Crystal  Symmetry  System  Method  Remark  Lattice thermal conductivity along the a axis within a single 100 nm grain [W/m·K]  b-axis lattice thermal conductivity of a single 100 nm grain [W/m·K]  Intragranular κ_lat along the c axis (grain size 100 nm) [W/m·K]
tetragonal LaOCl  P4/nmm  at 600 K  r2SCAN  -  2.9  2.9  0.91
ZnMnInS4  Imma, no. 74  at 300 K  r2SCAN  metallic, and in good metals electrons carry most of the heat; the lattice part leaves out scattering by electrons, so may be too high  2.8  2.7  2.5
Ba8SrSb6  R-3, no. 148  at 300 K  r²SCAN+rVV10  -  0.73  0.73  0.70
MgCoCr4O8  I-4m2, no. 119  at 600 K  r²SCAN+U  -  10  10  9.5
Rb2PtS2  Immm, no. 71  at 300 K  r²SCAN+rVV10  -  5.9  1.3  1.4
PtS  P42/m, no. 84  at 600 K  r2SCAN  -  7.7  7.7  6.9
Cu3PSe3S  Cm, no. 8  at 300 K  r2SCAN  -  1.5  1.4  1.5
Ba7Nb(BO3)6  R-3, no. 148  at 300 K  r2SCAN  -  0.89  0.89  1.0
CaHfWO6  P-31c, no. 163  at 600 K  r2SCAN  -  2.4  2.4  1.2
MgZn2Se3  Cc, no. 9  at 600 K  r2SCAN  -  3.1  2.8  3.2
RbYO2  R-3m, no. 166  at 600 K  r2SCAN  -  3.6  3.6  1.7
Sr2Mn3O8  C2/m  at 600 K  r²SCAN+U  -  3.3  4.0  4.8
Sr2LaTaN4  Pmn21, no. 31  at 600 K  r2SCAN  -  2.9  1.9  3.6
Ca2NbO3N  Cmc21, no. 36  at 300 K  r2SCAN  -  4.1  4.8  6.0
BaV3O8  P-1  at 600 K  r²SCAN+U  -  1.8  1.7  1.1
In2GeS4  Pnma, no. 62  at 300 K  r2SCAN  -  0.68  3.0  1.1
RhSbO4  P21/c, no. 14  at 600 K  r2SCAN  -  7.0  5.9  7.7
La2ZnS4  Pnma, no. 62  at 300 K  r²SCAN+rVV10  -  1.0  1.8  1.4
KSrNb2O6F  Immm, no. 71  at 300 K  r2SCAN  -  3.5  3.1  0.95
InAlVF6  P312, no. 149  at 300 K  r²SCAN+U  -  1.6  1.6  0.49
MgB2O4  Pbcn, no. 60  at 300 K  r2SCAN  -  3.4  11  3.5
Sc2Te  Pnma, no. 62  at 300 K  r2SCAN  metallic, and in good metals electrons carry most of the heat; the lattice part leaves out scattering by electrons, so may be too high  1.1  2.0  1.5
BaSnTeO6  P312  at 600 K  r2SCAN  -  3.3  3.3  1.5
AlSe  C2/m, no. 12  at 600 K  r²SCAN+rVV10  -  0.75  5.5  1.0